Simulation summary

| Formula | Symmetry | System | Method | Remark | Result |
|---|---|---|---|---|---|
| orthorhombic YLu$_2$TaO$_7$ | Cmcm | biaxially strained by +1.5% in the (001) plane | PBEsol | - | hole mass (harmonic mean over directions) 1.587 m_e; energy relative to the unstrained cell 5.109 meV/atom; mean in-plane stress, positive in tension 4.511 GPa |
| monoclinic Y$_3$ScGa$_4$O$_{12}$ | Pm | - | r2SCAN+D3(BJ) | - | hole mass (harmonic mean over directions) 1.265 m_e |
| monoclinic CaGa$_4$O$_7$ | C2/c | +1.5% [010] uniaxial strain | GLLB-SC | doubtful | hole mass (harmonic mean over directions) 2.063 m_e |
| MgY2SiN4 | I-42m | - | PBEsol | - | hole mass (harmonic mean over directions) 1.465 m_e; shear modulus (Hill average) 31.35 GPa; Young's modulus (Hill average) 86.67 GPa; elastic constant C11 184.2 GPa; elastic constant C12 96.12 GPa |
| tetragonal NaLaZr$_2$O$_6$ | P4/mmm | - | PBEsol | doubtful | hole mass (harmonic mean over directions) 1.653 m_e |
| trigonal Mg$_2$CdZnO$_4$ | P3m1 | biaxially strained by -1.2% in the (0001) plane | PBEsol | - | hole mass (harmonic mean over directions) 0.906 m_e; energy relative to the unstrained cell 1.897 meV/atom; mean in-plane stress, positive in tension -1.969 GPa |
| chalcopyrite CuAlSe2 | I-42d | +3% biaxial strain in the (100) plane | r2SCAN | - | hole mass (harmonic mean over directions) 0.472 m_e; energy relative to the unstrained cell 10.07 meV/atom; mean in-plane stress, positive in tension 2.477 GPa |
| akimotoite (MgSiO$_3$) | R$\bar{3}$ | -4.5% [1$\bar{1}$00] uniaxial strain | PBEsol | - | hole mass (harmonic mean over directions) 1.395 m_e; energy relative to the unstrained cell 22.19 meV/atom; uniaxial stress, positive in tension -17.75 GPa |